- WF6 adsorbed on Pt(111), with a quarter layer of O in fcc hollows (2×2), coverage 0.94 per nm², intact: r2SCAN+rVV10 shortest nonbonded distance from adsorbate W to surface Pt 4.31 Å, largest change in W-F bond length on adsorption 0.006 Å